Calculated properties

formula; symmetry; case; theory; remark; result; measured
Cd3Zn2TeSe4; #44; (152) facet, top layer CdZn2TeSe3, then Cd2Se, from the bulk band edges; hybrid DFT (HSE06); -; electron affinity 4.45 eV; -
α-MnSe; -; -; DFT (r2SCAN); -; "energy above hull 40 meV/atom; cohesive energy 3.78 eV/atom; density 5.58 g/cm³"; cohesive energy 680 kJ/mol, or 3.52 eV per atom (heats of formation), density 5.59 g/cm³ (cubic, 288 K)
alpha-Zn2V2O7; #15; Cl atom occupying an O lattice site, Wyckoff position 8f (0.22, 0.42, 0.11); hybrid DFT (HSE06); -; "transition level above valence band (+1/0) 2.05 eV; transition level below conduction band (+1/0) 1.98 eV"; -
Mg2GeS4; #62; -; DFT (r2SCAN); -; theoretical least direct gap 2.92 eV; -
CaMnBi2; P4/nmm; dilute Si solute; r2SCAN+rVV10; "it replaces Bi; with a chemical potential of -0.12 eV for the replaced atom"; heat of solution from its element 0.44 eV; -
monoclinic ZrO2; -; defect pair of a La atom occupying a Zr lattice site and a F interstitial; DFT (r2SCAN); "La_Zr–F_i(+1) can rearrange into a lower defect; the host may rearrange around La_Zr–F_i(+1); a lower state of La_Zr–F_i(+1) may be missing; the host may rearrange around La_Zr–F_i(0)"; transition level above valence band (+1/0) -0.08 eV; -
Sc3InO; #221; (111) facet, top layer half a plane of O, then Sc3In; DFT (r2SCAN); -; tensile surface stress averaged over directions 0.7 N/m; -
Cs2IrCl6; Fm-3m; (110) surface, ending in 2 Cl over Cs2IrCl2, from the bulk band edges; hybrid DFT (HSE06); -; electron affinity 5.85 eV; -
L12 ScAl3; -; isolated Si impurity; DFT (r2SCAN); "it replaces Al; with a chemical potential of -0.33 eV for the replaced atom"; heat of solution from its element 0.07 eV; -
Sn2P2Se6; P21/c; Sb on Se's site, site 4e at 0.29 0.7 0.96, in the growth that favours it most; r2SCAN+rVV10 with HSE06 band edges; further charges may be stable; "formation energy with Fermi level at valence band top (charge +3) -0.10 eV; formation energy with Fermi level at valence band top (charge +2) 0.76 eV; formation energy with Fermi level at valence band top (charge +1) 1.31 eV; formation energy with Fermi level at valence band top (charge -1) 2.14 eV"; -
tetragonal BaO2; -; (110) facet, top layer BaO2, then BaO2, from the bulk band edges; hybrid DFT (HSE06); -; electron affinity 0.51 eV; -
LaCuTeSe; #14; (11-1) facet, top layer Te, then Cu, from the bulk band edges; hybrid DFT (HSE06); -; electron affinity 4.07 eV; -
Hf2Ga; I4/mcm; (100) surface, ending in Hf over Ga; DFT (r2SCAN); -; surface energy 2.28 J/m²; -
Sb8Se9S3; #2; -; r2SCAN+rVV10; -; "energy above hull 3 meV/atom; cohesive energy 3.09 eV/atom; density 5.44 g/cm³; formation energy with spin-orbit coupling -0.285 eV/atom"; -
SrCaMo2O8; #119; (101) facet, top layer O, then MoO and 2 O, from the bulk band edges; hybrid DFT (HSE06); -; ionization potential 10.15 eV; -
SrBe3O4; #190; vacancy on the Sr sublattice; r2SCAN with HSE06 band edges; further charges may be stable; "transition level above valence band (-1/-2) 2.08 eV; transition level below conduction band (-1/-2) 3.64 eV"; -
Ba2InIrO6; #12; (001) facet, top layer half a plane of In, then BaO, from the bulk band edges; DFT (r2SCAN); -; ionization potential 4.15 eV; -
InSe2; #12; -; r2SCAN+rVV10; -; theoretical band gap 0.49 eV; -
InGa7As8; #216; (110) facet, top layer Ga4As4, then InGa3As4 and, on the other side, top layer InGa3As4, then Ga4As4; DFT (r2SCAN); -; "mean surface energy 0.67 J/m²; mean tensile surface stress averaged over directions 0.6 N/m"; -
δ-AuSn; -; isolated Te impurity; DFT (r2SCAN); "it replaces Sn; with a chemical potential of -0.26 eV for the replaced atom"; heat of solution from its element 0.15 eV; -
corundum-type Mg4Ta2O9; P-3c1; (0001) surface, ending in Mg over 3 O, from the bulk band edges; DFT (r2SCAN); -; ionization potential 5.71 eV; -
C15 ScIr2; #227; (110) facet, top layer ScIr, then Ir; DFT (r2SCAN); -; work function 3.88 eV; -
AgAlGe2O6; #15; N atom occupying an O lattice site, Wyckoff position 8f (0.15, 0.46, 0.47); r2SCAN with HSE06 band edges; further charges may be stable; "unpaired electrons (charge 0) 1; unpaired electrons (charge -1) 0.00"; -
DyCr2Si2; #139; (103) facet, top layer Cr, then Si; DFT (r2SCAN); -; tensile surface stress averaged over directions 0.6 N/m; -
NiGaV3Se8; #160; (10-11) facet, top layer Ga, then 4 Se; DFT (r2SCAN); -; work function 5.40 eV; -
NbP0.75V0.25O5; #62; randomly mixed alloy; hybrid DFT (HSE06); -; theoretical band gap 3.83 eV; -
Ti3Zn2O; #213; (100) facet, top layer Ti, then Zn; DFT (r2SCAN); -; tensile surface stress averaged over directions 0.8 N/m; -
Ba2InSn; #11; (001) facet, top layer Ba, then In; DFT (r2SCAN); -; tensile surface stress averaged over directions 0.4 N/m; -
wurtzite GaN; -; defect pair of a F atom occupying a N lattice site and a Mn atom occupying a Ga lattice site; hybrid DFT (HSE06); -; "net spin moment (charge +2) 4 μB; net spin moment (charge +1) 5 μB; net spin moment (charge -1) 5 μB"; -
Ru3Al2Si3; #2; Al self-interstitial, in the growth limit that most favours this defect; r2SCAN with HSE06 band edges; further charges may be stable; "formation energy with Fermi level at valence band top (charge +3) 2.13 eV; formation energy with Fermi level at valence band top (charge +1) 2.96 eV"; -
Rb2AgAs3Se6; #14; Ag-on-As antisite, at (0.28, 0.09, 0.65) on a 4e lattice site; r2SCAN+rVV10 with HSE06 band edges; -; "zero phonon line (hole capture at charge -2) 1.14 eV; relaxation energy (hole capture at charge -2) 0.23 eV; mean phonon energy (hole capture at charge -2) 15 meV; lower bound on the Huang Rhys factor (hole capture at charge -2) 16.0; classical barrier to nonradiative capture (hole capture at charge -2) 0.88 eV; emission peak if radiative (hole capture at charge -2) 0.91 eV"; -
WMo2Al; #40; (100) facet, top layer Mo, then WMoAl; DFT (r2SCAN); -; work function 4.11 eV; -